Task: estimate the HSE06 hybrid DFT result for a potassium-for-rubidium substitution in trigonal Cl6 Ni1 Rb2 Zn1 (space group P-3, no. 147) (1 of 6 replaced).
Answer: theoretical widest gap in the density of states around EF 3.678 eV, theoretical energy separation between the highest filled and lowest empty states 3.678 eV, net spin magnetic moment per cell 6 μ_B and max. atomic spin moment ms 1.607 μ_B

Q: What does LAK give for a neutral S vacancy (6-fold site) in AgCrS2 (space group R3m) (under -2% of biaxial strain in the (0001) plane, 28-atom cell)?
A: The theoretical widest gap in the density of states around EF is 0.921 eV and the theoretical energy separation between the highest filled and lowest empty states is 0.921 eV.